Relaxed structures from a DFT study of the etch step *Mo + *OH + HF(g) → *Mo-F + H2O(g) (HF turning OH into H2O; once the site has reacted with 1 HF) on Mo(110), with half a layer of O in threefold hollows (2×1)

They can include metastable forms and reference structures, such as a clean host or a free molecule. Learned potentials proposed many of the starting structures, and made any amorphous part.

A slab (F2Mo64O7), relaxed in r2SCAN+rVV10 with the first 32 atoms held:
73
Lattice="10.8912 0 0 -3.6304 10.2683 0 0 0 22.5" pbc="T T F"
Mo 0.908 1.284 6
Mo 3.63 1.284 6
Mo 6.353 1.284 6
Mo 9.076 1.284 6
Mo 0 3.851 6
Mo 2.723 3.851 6
Mo 5.446 3.851 6
Mo 8.168 3.851 6
Mo -0.908 6.418 6
Mo 1.815 6.418 6
Mo 4.538 6.418 6
Mo 7.261 6.418 6
Mo -1.815 8.985 6
Mo 0.908 8.985 6
Mo 3.63 8.985 6
Mo 6.353 8.985 6
Mo 0 0 8.223
Mo 2.723 0 8.223
Mo 5.446 0 8.223
Mo 8.168 0 8.223
Mo -0.908 2.567 8.223
Mo 1.815 2.567 8.223
Mo 4.538 2.567 8.223
Mo 7.261 2.567 8.223
Mo -1.815 5.134 8.223
Mo 0.908 5.134 8.223
Mo 3.63 5.134 8.223
Mo 6.353 5.134 8.223
Mo -2.723 7.701 8.223
Mo 0 7.701 8.223
Mo 2.723 7.701 8.223
Mo 5.446 7.701 8.223
Mo 3.611 1.295 10.435
Mo 9.059 1.297 10.422
Mo 8.145 3.867 10.423
Mo 1.795 6.434 10.417
Mo 7.241 6.436 10.431
Mo 0.902 9.002 10.44
Mo 6.337 8.997 10.425
Mo 0.901 1.283 10.471
Mo 6.346 1.292 10.48
Mo -0.009 3.858 10.471
Mo 2.718 3.867 10.464
Mo 5.43 3.867 10.506
Mo -0.915 6.429 10.475
Mo 4.53 6.428 10.502
Mo -1.821 8.993 10.485
Mo 3.624 8.99 10.479
Mo 5.334 0.134 12.633
Mo 10.796 0.102 12.62
Mo 9.875 2.663 12.613
Mo 8.931 5.22 12.629
Mo 2.641 7.711 12.635
Mo 8.059 7.802 12.64
Mo 1.784 2.532 12.686
Mo 4.468 2.571 12.672
Mo 7.277 2.551 12.676
Mo 0.873 5.129 12.663
Mo 6.383 5.112 12.693
Mo 3.404 5.227 12.672
Mo 0.018 7.686 12.688
Mo 5.472 7.703 12.662
Mo -0.898 10.244 12.695
Mo 4.563 10.23 12.689
O 1.311 0.897 13.83
O 6.802 0.916 13.806
O 0.388 3.501 13.801
O 5.897 3.496 13.807
O -0.54 6.058 13.798
O -1.414 8.617 13.813
O 4.038 8.593 13.8
F 3.291 3.543 14.144
F 5.029 6.036 14.059

A slab (F2Mo64O7), relaxed in r2SCAN+rVV10 with the first 32 atoms held:
73
Lattice="10.8912 0 0 -3.6304 10.2683 0 0 0 22.5" pbc="T T F"
Mo 0.908 1.284 6
Mo 3.63 1.284 6
Mo 6.353 1.284 6
Mo 9.076 1.284 6
Mo 0 3.851 6
Mo 2.723 3.851 6
Mo 5.446 3.851 6
Mo 8.168 3.851 6
Mo -0.908 6.418 6
Mo 1.815 6.418 6
Mo 4.538 6.418 6
Mo 7.261 6.418 6
Mo -1.815 8.985 6
Mo 0.908 8.985 6
Mo 3.63 8.985 6
Mo 6.353 8.985 6
Mo 0 0 8.223
Mo 2.723 0 8.223
Mo 5.446 0 8.223
Mo 8.168 0 8.223
Mo -0.908 2.567 8.223
Mo 1.815 2.567 8.223
Mo 4.538 2.567 8.223
Mo 7.261 2.567 8.223
Mo -1.815 5.134 8.223
Mo 0.908 5.134 8.223
Mo 3.63 5.134 8.223
Mo 6.353 5.134 8.223
Mo -2.723 7.701 8.223
Mo 0 7.701 8.223
Mo 2.723 7.701 8.223
Mo 5.446 7.701 8.223
Mo 3.616 1.299 10.437
Mo 9.054 1.302 10.422
Mo 2.707 3.862 10.44
Mo 8.149 3.87 10.426
Mo 1.807 6.438 10.444
Mo 7.238 6.434 10.419
Mo 0.894 8.997 10.428
Mo 6.341 9.005 10.431
Mo 0.903 1.292 10.484
Mo 6.351 1.292 10.482
Mo -0.009 3.852 10.473
Mo 5.438 3.864 10.485
Mo -0.912 6.427 10.469
Mo 4.52 6.427 10.517
Mo -1.821 8.995 10.481
Mo 3.621 8.999 10.482
Mo 5.347 0.032 12.628
Mo 10.781 0.102 12.634
Mo 9.874 2.647 12.616
Mo 4.428 2.682 12.639
Mo 3.506 5.129 12.638
Mo 8.943 5.249 12.612
Mo 8.054 7.78 12.642
Mo 1.817 2.529 12.697
Mo 7.274 2.541 12.693
Mo 0.889 5.098 12.672
Mo 6.394 5.117 12.682
Mo -0.028 7.692 12.662
Mo 5.47 7.705 12.664
Mo 2.586 7.801 12.671
Mo -0.881 10.249 12.698
Mo 4.553 10.24 12.69
O 1.303 0.91 13.813
O 6.742 0.915 13.796
O 0.392 3.46 13.814
O 5.859 3.505 13.811
O -0.503 6.053 13.789
O -1.436 8.63 13.811
O 4.097 8.621 13.822
F 5.071 6.042 14.047
F 2.453 6.099 14.166
